DFT results

A15 PdV$_3$ by GAM => enthalpy of formation 0.00 eV atom⁻¹
NiPtCo$_2$Fe$_2$ [P6/mmm], 2 + 2 superlattice by GGA-PBEsol (remark: doubtful) => magneto-crystalline anisotropy energy per atom (positive values indicate an easy axis) -0.387 meV/atom, magnetocrystalline anisotropy energy per unit volume (positive values favor an easy axis) -5.401 MJ/m³
BiMnNi$_6$ [Fm$\bar{3}$m], 1 + 1 superlattice by PET-OMat-S (machine-learned potential) => enthalpy of formation 0.07 eV atom⁻¹
LaCoInGaBi [Pmmm], 1 + 1 superlattice by GGA-PBEsol => bulk modulus 74 GPa
ordered NdCd$_{0.5}$Hg$_{0.5}$ [P4/mmm], 1 + 1 superlattice by SevenNet-0 (machine-learned potential) => G$_H$ 9.89 GPa, polycrystalline Young's modulus (Hill) 27.98 GPa, Poisson's ratio from the Hill-averaged bulk and shear moduli 0.415, longitudinal sound speed in the polycrystalline material 2.799 km/s, isotropic aggregate V$_S$ 1.067 km/s, Θ$_D$ (elastic) 117.6 K
Mo3Ir [Pm-3n] by GGA-PBEsol => N(E) within ~0.4 eV of E$_F$ 1.087 states/eV per atom
Pd$_3$Ni$_3$Co$_2$Fe$_2$ [Pm], 1 + 1 superlattice by SevenNet-l3i5 (machine-learned potential) => bulk modulus 148 GPa
Al$_2$PtPdLaAg [P2/c], 2 + 2 superlattice by r²SCAN => enthalpy of formation -0.83 eV atom⁻¹